DFT results

PbCaSe2 [R-3m] / hybrid DFT (HSE06) / assured Fermi surface complexity factor for electrons from HSE06 1.1 / assured DOS mass m_d* for electrons from HSE06 0.25 mₑ / smallest HSE06 direct gap between the first and second conduction bands near the band edge (up to 5 eV) 1.36 eV / larger of the average electron and hole effective masses in HSE06 0.27 mₑ
LiZnInAsP [P3m1] / hybrid DFT (HSE06) / assured Fermi surface complexity factor for electrons from HSE06 0.9 / assured DOS mass m_d* for electrons from HSE06 0.12 mₑ / smallest HSE06 direct gap between the first and second conduction bands near the band edge (up to 5 eV) 0.73 eV / larger of the average electron and hole effective masses in HSE06 0.47 mₑ
BiKSe2 [R-3m] / hybrid DFT (HSE06) / assured Fermi surface complexity factor for electrons from HSE06 1.6 / assured DOS mass m_d* for electrons from HSE06 0.32 mₑ / smallest HSE06 direct gap between the first and second conduction bands near the band edge (up to 5 eV) 1.71 eV / larger of the average electron and hole effective masses in HSE06 1.44 mₑ